Computed values

wurtzite aluminum nitride, Cr at the Al position (CrAl), charge 0, spin 3/2, about Cs symmetry, nucleus: Al with 4 N at 1.88 to 1.89 Å, 3.05 Å from the atom with the most spin / r²SCAN on HSE06 geometries (remark: the isotropic part lacks core polarization) / a_iso(²⁷Al): 5.76 MHz / ²⁷Al anisotropic hyperfine constant b (A∥ = a + 2b): 0.79 MHz
indium gallium zinc oxide (R3m), Re at the In position (ReIn), ordered structure, charge state +1, 3 unpaired electrons, free-carrier scattering neglected, defect concentration 1 × 10²⁰ cm⁻³ / r²SCAN + T-matrix and Boltzmann transport (remark: this method missed its lab check on dopants that give free carriers; the defect's scattering is probably a little low; leaves out scattering by the defect's spin or reorientation; the real, disordered material conducts heat much less well) / 300 K lattice thermal conductivity k⊥c: 25.3 W/m·K / lattice thermal conductivity along the c axis at 300 K: 16.4 W/m·K
diamond cubic Si (Fd-3m), C on Si's site next to C on Si's site, net spin 1 μB at charge -1 and 0 μB at charge -2 / r²SCAN (remark: the pair isn't bound at some charges; this method missed its lab check) / ε(2-/-) − Ev: 0.74 eV / Ec − ε(2-/-): 0.04 eV
amorphous InZnO_x (In/Zn = 2/1), O atom (bonded to 4 In; 3.16 Å from the defect) at interstitial H (charge -1; as a hydroxyl; nearest metals Zn at 2.4 Å, Zn at 2.6 Å, In at 2.7 Å, In at 2.8 Å and In at 2.8 Å) / LAK on r²SCAN geometries (remark: such values missed their lab check; a learned potential made the glass; it may ionize in a larger cell; metals trap two of the electrons, and in HSE06 such forms are almost never as stable as charge +1) / ¹⁷O NMR quadrupolar coupling parameter C_Q: -2.29 MHz
monoclinic zirconia (P2_1/c), Ge-Ga pair (GeZr–GaZr), defect charge of -1 / r²SCAN (remark: such values missed their lab check) / initial-state O 1s BE shift vs. pristine bulk (one atom, 7.0 Å from defect center): -0.26 eV
SiH3SiHSiH3 adsorbed on Si-terminated CoSi2(111) precovered with 2.7 Me-amd per nm², 1.49 nm² cell, Me-amd: N,N'-dimethylacetamidinate / rev-vdW-DF2 (remark: this method missed its lab check on clean surfaces; a bond is so stretched that an adsorbate may be little more than its pieces; an adsorbed state may be short-lived; the layer has a lower arrangement that the search missed; the clean surface was searched harder than the layer; the clean surface's cell may differ in width) / weakening of adsorption relative to the clean surface (positive if weaker): 1.09 eV
Ni on W's site beside an adatom of H in free-standing monolayer 2H-WS2 / rev-vdW-DF2 (remark: not checked against measurements) / formation energy when neutral (from fcc Ni, H2 gas and bcc W): 4.01 eV
[1-10] Σ3 asymmetric tilt GB of face-centered cubic Al, boundary plane (11 11 -7)/(-1 -1 17) / r²SCAN (remark: this method missed its lab check) / area-normalized excess volume: 0.30 Å
the reaction Mo(CH2CHCH2)Cp(CO)2* → Mo(CH2CCH2)Cp(CO)2* + H* on Mo(321) precovered with 10.8 O per nm², 1.67 nm² cell / RPBE//rev-vdW-DF2 (remark: the clean surface was searched harder than the layer; it binds differently on the clean surface) / change in apparent activation energy relative to the clean surface, both measured from the gas phase: 4.41 eV
zinc impurity at the CSL Σ9 (221)[1-10] symmetric tilt boundary in fcc rhodium, one solute per 0.87 nm² of boundary area / RPBE (remark: only its sign in r2SCAN was checked against measurements) / Rice-Wang strengthening energy per solute atom (positive = strengthening, negative = embrittling), solute left at its as-cleaved site: -0.36 eV
CoCp2 adsorbed on bare rutile TiO2(110), adsorbed as the whole molecule, 0.87 per square nanometre / r²SCAN+rVV10 (remark: not checked against measurements; the gap nearly closes, so it's sensitive to the cell and method; depends on the slab's thickness) / E_ads (negative for stable adsorption): -1.41 eV
A-type lanthanum oxide, vacancy-Hf pair (VO–HfLa), charge state +3, at the O site coordinated by 4 La at 2.37–2.45 Å / r²SCAN / average net Bader charge of 2 oxygen atoms at a distance of 1.8 Å from the defect centre: -1.38 e / Bader atomic charge at a single O site (distance to defect centre: 1.9 Å): -1.38 e / average net Bader charge of 3 oxygen atoms at a distance of 3.1 Å from the defect centre: -1.41 e / Bader atomic charge at a single La site (distance to defect centre: 3.1 Å): 2.08 e / average net Bader charge of 2 lanthanum atoms at a distance of 3.2 Å from the defect centre: 2.08 e / average net Bader charge of 3 oxygen atoms at a distance of 3.9 Å from the defect centre: -1.43 e
tungsten diselenide, recoiling Se atom, 2H stacking, CN = 3 (W), 150-atom cell, 0 K, cell parameters from r2SCAN+rVV10, launched in the [-1 0.04 0.96 0.42] direction, 4° off the nearest bond, miss distance 0.2 Å from the W atom 2.5 Å in front, one MD trajectory, 35.7 eV PKA / r²SCAN molecular dynamics / PKA displacement magnitude Δr(t = 60.85 fs): 0.64 Å / PKA displacement magnitude Δr(t = 94.2 fs): 1.67 Å / PKA displacement magnitude Δr(t = 138.57 fs): 2.42 Å / PKA displacement magnitude Δr(t = 208.58 fs): 2.00 Å / PKA displacement magnitude Δr(t = 309.62 fs): 0.36 Å / PKA displacement magnitude Δr(t = 465.83 fs): 0.60 Å
WSi2 (I4/mmm), V on W's site, rich limits set by the pure elements or spontaneous vacancies, ignoring other compounds / optB86b-vdW on r²SCAN geometries (remark: not checked against measurements; may not be converged with the cell's size) / heat of solution of bulk vanadium at the W-rich limit: -0.47 eV / heat of solution of bulk vanadium at the Si-rich limit: -1.39 eV
rhombohedral barium titanate (R3m), Ru at the Ba position (RuBa) / DD-RSH-CAM (remark: not converged with the cell's size; less sure for a partly filled d or f shell; the carriers may be the host's own; a charge may not be stable) / ε(3-/-) − Ev: 4.35 eV / Ec − ε(3-/-): 0.84 eV
gas-phase proton-transfer reaction Ga(C2H5)3 + CH3CH2OH → Ga(CH3CH2O)(C2H5)2 + C2H6 / ωB97X-D3(BJ) / ΔSr(T = 298 K, P = 1 bar): -14.3 J/(mol K) / zero-point energy correction to the reaction enthalpy: 3.0 kJ/mol
H-terminated Ge(110) except at the reaction site, reaction PH2* + H* → PH* + H2(g) (elimination from an adsorbed fragment; the group's H leaves with the other site's H) at two bonded surface atoms (Ge-PH2 and Ge-H), 1.36 nm² surface cell / rev-vdW-DF2//r²SCAN+rVV10 (remark: not checked against measurements; the path's product lies well above the lowest) / ΔE‡_rev (adsorbed products): -0.06 eV
wurtzite GaN (P63mc), Sn on Ga's site next to interstitial H, in its lowest form at each charge / DD-r²SCAN (remark: the pair may not be bound; not checked against measurements) / ε(0/2+) − Ev: 2.30 eV / ∂(ε(+2/0) − E_VBM)/∂P: -5 meV/GPa / ∂(E_CBM − ε(+2/0))/∂P: 43 meV/GPa
zirconium silicate (I4_1/amd), interstitial As (As_{i}) / r²SCAN with HSE06 band edges (remark: a lower state may be missing; a further charge may be stable) / highest stable defect charge state: 5 e / lowest thermodynamically stable charge state: -3 e
OH-terminated m-HfO2(001) (7.6 bridging OH nm⁻²), surface O atom (bonded to 2 Hf, and to Zr of the adsorbate; 0.1 Å below the adsorbate-free surface's top heavy atom; one of 2 alike) beside reacted ZrCp(NMe2)3 (turned into C11H24N3Zr (with H from the slab, on Hf and O)), surface concentration Γ = 0.95 nm⁻² / r²SCAN on r²SCAN+rVV10 geometries (remark: other products may be lower) / ground-state Bader charge of O: -1.31 e / Bader atomic charge q(O) in the core-hole final state, hole charge counted: -0.81 e / range (max − min) of O 1s shifts over like atoms in the initial-state approximation: 0.26 eV
a single Ag adatom at an A step (with a square microfacet) of Pt(111) / transition-state theory on RPBE with PBEsol's prefactor (remark: the same calculation in r2SCAN+rVV10 missed its lab check on barriers; only a scale, as the barrier is under 3 kT) / hop frequency per pathway for crossing the descending step at 400 °C: 1.2e+11 s⁻¹
Ti5Si3 (P63/mcm), Be on Si's site, rich limits set by the pure elements or spontaneous vacancies, ignoring other compounds / PBEsol on r²SCAN geometries (remark: not checked against measurements) / heat of solution of bulk beryllium at the Ti-rich limit: -0.09 eV / heat of solution of bulk beryllium at the Si-rich limit: 2.15 eV
bixbyite In2O3 (Ia-3), Hf on In's site next to Mg on In's site, charge 0, on the In site with 6 O at 2.13 to 2.23 Å and the In site with 6 O at 2.18 Å / r²SCAN / average net Bader charge of 2 oxygen atoms at a distance of 1.4 Å from the defect centre: -1.35 e / Bader atomic charge at a single O site (distance to defect centre: 2.6 Å): -1.33 e / average net Bader charge of 3 oxygen atoms at a distance of 2.8 Å from the defect centre: -1.32 e / Bader atomic charge at a single In site (distance to defect centre: 2.9 Å): 1.93 e / Bader atomic charge at a single O site (distance to defect centre: 3.1 Å): -1.32 e / average net Bader charge of 2 oxygen atoms at a distance of 3.5 Å from the defect centre: -1.33 e
cubic calcium fluoride, La at the Ca position (LaCa), spin state with total moment 1 μB for defect charge 0 and 0 μB for defect charge -1, metastable form of the defect at charge 0 / r²SCAN + one-dimensional multiphonon theory with HSE06 coupling (remark: such values missed their lab check badly, and real capture can be far faster) / σn (direct multiphonon, 300 K, q = 0): 1.7e-14 cm²
Si–Ge bond cleavage in Si(OH)3-Ge(GeH3)3 (a cluster model of SiGe) by OH⁻ in aqueous solution, with 3 extra explicit water molecules and 1 M etchant, via an associative route / B3LYP-D4/C-PCM (remark: this method missed its lab check; ωB97M-V's barriers for Ge and SiGe are far above those from measured etch rates) / Gibbs free energy rise ΔG (25 °C, between the two barrier-defining points of ωB97M-V): 66.6 kJ/mol
zinc-blende gallium phosphide, interstitial H (H_{i}), defect charge of -1 / HSE06 (partly with r²SCAN force constants) + T-matrix (remark: not checked against measurements; the defect's scattering is probably a little low; a charged defect's resonance can depend on the cell's size) / lowest frequency of resonant phonon scattering, identified from phase shifts, sharp or broad: 2.0 THz
As-doped Si3Ge (P-4m2, 1.04% of Si sites substituted, 3.8×10²⁰ cm⁻³), ordered alloy, periodic neutral dopants, site beside 2 Si and 2 Ge, undoped r2SCAN lattice, site symmetry mm2, no SOC / LAK on r²SCAN geometries (remark: not checked against measurements; another form is close in energy, and other methods may prefer it; the sampled k-points may miss some valleys) / EF − E_CBM of the pure host at equal electron concentration with a homogeneous compensating background charge: 0.266 eV
amorphous InGaO_x (In/Ga = 3/1), In atom (bonded to 6 O; 2.49 Å from the defect) at interstitial H (charge +1; as a hydroxyl; nearest metals Ga at 2.5 Å, In at 2.5 Å, In at 2.6 Å, In at 2.6 Å and In at 3.1 Å) / HSE06 on r²SCAN geometries (remark: such values missed their lab check, which had only other elements; a learned potential made the glass) / ¹¹⁵In quadrupole coupling C_Q (eQV_zz/h): -280 MHz
nickel (Fm-3m), (7 7 5) facet, vicinal to (111), no surface reconstruction / r²SCAN+rVV10 on rescaled PBEsol geometries (remark: not checked against measurements) / electron work function: 4.77 eV [measured: Ni (Fm-3m): work function 5.15 eV (clean metal electrode)]
SiH4 adsorbed on Si-terminated NiSi2(111) precovered with 15.6 Ni per nm², 1.15 nm² cell / rev-vdW-DF2 / closest Si(ads)–Ni(surf) contact: 2.40 Å / closest H(ads)–Ni(surf) contact: 1.54 Å / maximum Si-H bond length within the adsorbate: 1.76 Å
initially bare Si0.5Ge0.5(100)-p(2×2) with buckled dimers after adsorption of 19.6 O per nm², 1.23 nm² surface cell / r²SCAN+rVV10 (remark: a rebuilt layer, which a real surface needn't reach; from a provisional projection; one random arrangement of the alloy) / ⟨ICOHP⟩ of O–Si bonds, added O bound to 2 Si: -8.74 eV / ⟨ICOBI⟩(O–Si), added O, CN_Si = 2: 0.75
indium arsenide (F-43m), under uniaxial strain perpendicular to (100), in-plane lattice parameters fixed / r²SCAN / E_strain at tensile strain ε = 1.2%: 1.0 meV atom⁻¹ / E_strain at tensile strain ε = 3%: 6.4 meV atom⁻¹ / E_strain at tensile strain ε = 6%: 25.2 meV atom⁻¹ / E_strain at tensile strain ε = 9%: 55.2 meV atom⁻¹ / E_strain at tensile strain ε = 12%: 95.4 meV atom⁻¹ / E_strain at tensile strain ε = 15%: 144.8 meV atom⁻¹